Simulation summary

| crystal | case | method | remark | out-of-plane electric field E<sub>z</sub> inside the film (negative if antiparallel to P) [MV/cm] |
|---|---|---|---|---|
| a shorted capacitor of polar (Pca21) Hf0.5Zr0.5O2 (111) between Ru(0001) electrodes | 6 cation planes thick, ordered alloy, hcp Ru strained to fit the film, abrupt single-domain model, polarization counted from cubic fluorite, with 1 O added for each outermost cation at its top interface, polarized toward the top interface | LDA on r2SCAN+rVV10 geometries | not checked against measurements | 4.5 |
| wurtzite AlN(0001) capacitor with short-circuited Ir(001) electrodes | 8 cation planes thick, fcc Ir strained to fit the film, abrupt single-domain model | LDA on r2SCAN+rVV10 geometries | not checked against measurements | 2.7 |
| T-phase (P4mm) KNbO<sub>3</sub> (001) layer between two grounded Pd (001) contacts | 17 cation planes thick, ending in KO, fcc Pd strained to fit the film, abrupt single-domain model | RPBE on r2SCAN+rVV10 geometries | not checked against measurements | -2.2 |
| a shorted capacitor of polar (Pca21) Hf0.5Zr0.5O2 (001) between W(110) electrodes | 8 cation planes thick, ordered alloy, bcc W strained to fit the film, abrupt single-domain model, polarization counted from cubic fluorite, with Ta in place of all the outermost cations and 1/2 O added for each outermost cation at its top interface, polarized away from the top interface | r2SCAN+rVV10 | not checked against measurements | 0.1 |
| short-circuited Zr(0001)/Hf<sub>0.5</sub>Zr<sub>0.5</sub>O<sub>2</sub>(001)/Zr(0001) capacitor with a polar Pca2_1 film | 8 cation planes thick, ordered alloy, hcp Zr strained to fit the film, abrupt single-domain model, polarization counted from cubic fluorite | PBEsol on r2SCAN+rVV10 geometries | not checked against measurements; the electrode is strained by up to 6.6%; an electrode reconstructed | 2.5 |
| a shorted capacitor of polar (Pca21) Hf0.5Zr0.5O2 (001) between Mo(110) electrodes | 8 cation planes thick, ordered alloy, bcc Mo strained to fit the film, abrupt single-domain model, polarization counted from cubic fluorite, with 1/2 O removed and 1/2 N added for each outermost cation at its top interface, polarized toward the top interface | PBEsol on r2SCAN+rVV10 geometries | not checked against measurements | -1.3 |
| MoN(0001)/w-GaN(0001)/MoN(0001) junction in short circuit with N termination of both electrodes | 8 cation planes thick, NiAs-type MoN strained to fit the film, abrupt single-domain model | PBEsol on r2SCAN+rVV10 geometries | not checked against measurements; an electrode reconstructed; carriers spilled into the film in r2SCAN+rVV10, so barriers and fields reflect a pinned band edge, not the interface | 11.9 |
| wurtzite AlN(0001) capacitor with Ru(0001) electrodes under short-circuit boundary conditions | 10 cation planes thick, hcp Ru strained to fit the film, abrupt single-domain model | RPBE on r2SCAN+rVV10 geometries | not checked against measurements; sensitive to the k-mesh | 0.9 |
| wurtzite GaN(0001) capacitor with short-circuited Mo(110) electrodes | 8 cation planes thick, bcc Mo strained to fit the film, abrupt single-domain model | RPBE on r2SCAN+rVV10 geometries | not checked against measurements; a band edge is near the Fermi level in r2SCAN+rVV10, so carriers may spill into the film | 5.9 |
| a shorted capacitor of wurtzite GaN (0001) between Cu(111) electrodes | 8 cation planes thick, fcc Cu strained to fit the film, abrupt single-domain model | RPBE on r2SCAN+rVV10 geometries | not checked against measurements | 0.5 |
| a shorted capacitor of wurtzite Al0.67Sc0.33N (0001) between Zr-ended ZrN(111) electrodes | 8 cation planes thick, ordered alloy with zigzag chains of the rarer cation, rock-salt ZrN strained to fit the film, abrupt single-domain model | LDA on r2SCAN+rVV10 geometries | not checked against measurements; a band edge may be pinned at the Fermi level | -2.3 |
| a shorted capacitor of wurtzite GaN (0001) between Si-ended NiSi2(111) electrodes | 8 cation planes thick, fluorite-type NiSi2 strained to fit the film, abrupt single-domain model | r2SCAN+rVV10 | not checked against measurements; carriers spilled into the film in r2SCAN+rVV10, so barriers and fields reflect a pinned band edge, not the interface | 6.3 |
| (001)-oriented polar orthorhombic HfO<sub>2</sub> (space group Pca2_1) between short-circuited tungsten-terminated WN(0001) electrodes | 8 cation planes thick, NiAs-type WN strained to fit the film, abrupt single-domain model, polarization counted from cubic fluorite | TASK on r2SCAN+rVV10 geometries | not checked against measurements; the electrode is strained by up to 6.7% | 2.7 |
| a shorted capacitor of tetragonal (P4mm) PbTiO3 (001) between Pt(001) electrodes | 13 cation planes thick, ending in PbO, fcc Pt strained to fit the film, abrupt single-domain model | r2SCAN+rVV10 | not checked against measurements | -1.4 |
| wurtzite Al<sub>0.67</sub>Sc<sub>0.33</sub>N(0001) capacitor with Re(0001) electrodes under short-circuit boundary conditions | 8 cation planes thick, ordered alloy with zigzag chains of the rarer cation, hcp Re strained to fit the film, abrupt single-domain model | RPBE on r2SCAN+rVV10 geometries | not checked against measurements | 0.7 |
| FE ZrO<sub>2</sub>(111) (Pca2_1) between (111)-oriented molybdenum plates with no voltage across them | 6 cation planes thick, bcc Mo strained to fit the film, abrupt single-domain model, polarization counted from cubic fluorite | TASK on r2SCAN+rVV10 geometries | not checked against measurements; the electrode is strained by up to 6.8% | 2.8 |